{"formula": "TlFeF₃", "sg": "Cmmm", "xc": "r2SCAN+U", "distance between the nearest iron and fluorine atoms [angstrom]": 2.07, "distance between the nearest thallium and fluorine atoms [angstrom]": 2.88}
{"formula": "CaMg₄Rh₂", "sg": "P4₂/mnm", "xc": "DFT-r2SCAN", "distance between the nearest magnesium and rhodium atoms [angstrom]": 2.67, "distance between the nearest calcium and rhodium atoms [angstrom]": 3.02}
{"formula": "La₂Pt₃", "sg": "Immm", "xc": "DFT-r2SCAN", "closest Pt–Pt contact distance [angstrom]": 2.73, "distance between the nearest lanthanum and platinum atoms [angstrom]": 3.01}
{"formula": "SrCoGa₂", "sg": "Cmcm", "xc": "DFT-r2SCAN", "distance between the nearest cobalt and gallium atoms [angstrom]": 2.48, "distance between the nearest strontium and cobalt atoms [angstrom]": 3.16}
{"formula": "Rb3La2PmSe6", "sg": "C2/m", "xc": "r2SCAN+rVV10", "distance between the nearest promethium and selenium atoms [angstrom]": 2.97, "distance between the nearest lanthanum and selenium atoms [angstrom]": 3.02, "distance between the nearest rubidium and selenium atoms [angstrom]": 3.43}
{"formula": "Sr₂HCl₂F", "sg": "P4̄m2", "xc": "DFT-r2SCAN", "distance between the nearest strontium and fluorine atoms [angstrom]": 2.49, "distance between the nearest strontium and hydrogen atoms [angstrom]": 2.49, "distance between the nearest strontium and chlorine atoms [angstrom]": 3.10}
{"formula": "ScZrAu2", "sg": "P4/mmm", "xc": "DFT-r2SCAN", "distance between the nearest scandium and gold atoms [angstrom]": 2.95, "distance between the nearest zirconium and gold atoms [angstrom]": 2.95}
{"formula": "Fr₃NpF₆", "sg": "C2/m", "xc": "r2SCAN+U", "distance between the nearest neptunium and fluorine atoms [angstrom]": 2.32, "distance between the nearest francium and fluorine atoms [angstrom]": 2.98}
{"formula": "La3RuIn", "sg": "P63/mmc", "xc": "DFT-r2SCAN", "distance between the nearest lanthanum and ruthenium atoms [angstrom]": 2.80, "distance between the nearest lanthanum and indium atoms [angstrom]": 3.61}
{"formula": "Li₂Tl₂US₄", "sg": "C2/m", "xc": "DFT-r2SCAN", "distance between the nearest lithium and sulfur atoms [angstrom]": 2.42, "distance between the nearest uranium and sulfur atoms [angstrom]": 2.71, "distance between the nearest thallium and sulfur atoms [angstrom]": 3.31}
{"formula": "LaYAu2Ge2", "sg": "P3m1", "xc": "DFT-r2SCAN", "distance between the nearest gold and germanium atoms [angstrom]": 2.59, "distance between the nearest yttrium and gold atoms [angstrom]": 3.02, "distance between the nearest lanthanum and germanium atoms [angstrom]": 3.12}
{"formula": "Sr₄P₂BrCl", "sg": "P2/m", "xc": "r2SCAN+rVV10", "distance between the nearest strontium and phosphorus atoms [angstrom]": 2.98, "distance between the nearest strontium and chlorine atoms [angstrom]": 3.26, "distance between the nearest strontium and bromine atoms [angstrom]": 3.28}
{"formula": "SrSe₂", "sg": "I4/mcm", "xc": "r2SCAN+rVV10", "closest Se–Se contact distance [angstrom]": 2.40, "distance between the nearest strontium and selenium atoms [angstrom]": 3.20}
{"formula": "Ag₃AuZn", "sg": "C2/m", "xc": "DFT-r2SCAN", "distance between the nearest gold and zinc atoms [angstrom]": 2.68, "distance between the nearest silver and zinc atoms [angstrom]": 2.77, "closest Ag–Ag contact distance [angstrom]": 2.80}
{"formula": "Au₂InBi", "sg": "Pm", "xc": "DFT-r2SCAN", "distance between the nearest gold and bismuth atoms [angstrom]": 2.87, "distance between the nearest gold and indium atoms [angstrom]": 2.90}
{"formula": "LaNiCu₂Ga", "sg": "Imm2", "xc": "DFT-r2SCAN", "distance between the nearest nickel and gallium atoms [angstrom]": 2.41, "distance between the nearest nickel and copper atoms [angstrom]": 2.44, "distance between the nearest lanthanum and nickel atoms [angstrom]": 3.11}
{"formula": "CuAu-ordered GaAlAs2", "sg": "P-4m2", "xc": "DFT-r2SCAN", "distance between the nearest aluminum and arsenic atoms [angstrom]": 2.45, "distance between the nearest gallium and arsenic atoms [angstrom]": 2.46}
{"formula": "RbLi₂AsI₆", "sg": "R3̄", "xc": "r2SCAN+rVV10", "distance between the nearest arsenic and iodine atoms [angstrom]": 2.87, "distance between the nearest lithium and iodine atoms [angstrom]": 2.93, "distance between the nearest rubidium and iodine atoms [angstrom]": 3.62}
{"formula": "Mg₂Rh₅InSi₂", "sg": "P4/mbm", "xc": "DFT-r2SCAN", "distance between the nearest rhodium and silicon atoms [angstrom]": 2.32, "distance between the nearest magnesium and silicon atoms [angstrom]": 2.72, "distance between the nearest rhodium and indium atoms [angstrom]": 2.72}
{"formula": "CaPdAl", "sg": "P6̄2m", "xc": "DFT-r2SCAN", "distance between the nearest palladium and aluminum atoms [angstrom]": 2.71, "distance between the nearest calcium and palladium atoms [angstrom]": 2.90}
{"formula": "C₁₂H₁₉NOZn", "sg": "P1̄", "xc": "r2SCAN+rVV10", "distance between the nearest hydrogen and carbon atoms [angstrom]": 1.08, "distance between the nearest nitrogen and carbon atoms [angstrom]": 1.35, "distance between the nearest carbon and oxygen atoms [angstrom]": 1.41, "distance between the nearest zinc and carbon atoms [angstrom]": 1.97}
{"formula": "C₁₂H₈N₆", "sg": "P2₁/c", "xc": "r2SCAN+rVV10", "distance between the nearest carbon and hydrogen atoms [angstrom]": 1.08, "closest N–N contact distance [angstrom]": 1.31, "distance between the nearest carbon and nitrogen atoms [angstrom]": 1.34, "closest C–C contact distance [angstrom]": 1.39}
{"formula": "Ni₅Zn₄Ga", "sg": "P4/mmm", "xc": "DFT-r2SCAN", "distance between the nearest nickel and gallium atoms [angstrom]": 2.47, "distance between the nearest nickel and zinc atoms [angstrom]": 2.48}
{"formula": "Ca₂BiIrO₆", "sg": "R3̄", "xc": "DFT-r2SCAN", "distance between the nearest iridium and oxygen atoms [angstrom]": 1.98, "distance between the nearest bismuth and oxygen atoms [angstrom]": 2.32, "distance between the nearest calcium and oxygen atoms [angstrom]": 2.32}
{"formula": "K₂EuF₅", "sg": "Pnma", "xc": "DFT-r2SCAN", "distance between the nearest europium and fluorine atoms [angstrom]": 2.23, "distance between the nearest potassium and fluorine atoms [angstrom]": 2.66}
{"formula": "Eu₂AtBr₃", "sg": "P6₃mc", "xc": "r2SCAN+rVV10", "distance between the nearest europium and bromine atoms [angstrom]": 3.01, "distance between the nearest europium and astatine atoms [angstrom]": 3.32}
{"formula": "Pb₂LaSbO₆", "sg": "R3̄", "xc": "DFT-r2SCAN", "distance between the nearest antimony and oxygen atoms [angstrom]": 2.00, "distance between the nearest lanthanum and oxygen atoms [angstrom]": 2.41, "distance between the nearest lead and oxygen atoms [angstrom]": 2.52}
{"formula": "ZrNi₄Ga₃", "sg": "R3̄m", "xc": "DFT-r2SCAN", "distance between the nearest nickel and gallium atoms [angstrom]": 2.33, "distance between the nearest zirconium and nickel atoms [angstrom]": 2.75}
{"formula": "CsSbBr₆", "sg": "C2/m", "xc": "r2SCAN+rVV10", "distance between the nearest antimony and bromine atoms [angstrom]": 2.57, "distance between the nearest cesium and bromine atoms [angstrom]": 3.70}
{"formula": "SrPtP₂", "sg": "P2/m", "xc": "DFT-r2SCAN", "closest P–P contact distance [angstrom]": 2.25, "distance between the nearest platinum and phosphorus atoms [angstrom]": 2.39, "distance between the nearest strontium and phosphorus atoms [angstrom]": 3.02}
{"formula": "BaNi2Ga", "sg": "R-3m", "xc": "DFT-r2SCAN", "distance between the nearest nickel and gallium atoms [angstrom]": 2.43, "distance between the nearest barium and nickel atoms [angstrom]": 3.01}
{"formula": "ordered Mn₂Se₂.₅S₀.₅", "sg": "C2/m", "xc": "DFT-r2SCAN", "distance between the nearest manganese and selenium atoms [angstrom]": 2.48, "distance between the nearest manganese and sulfur atoms [angstrom]": 2.60}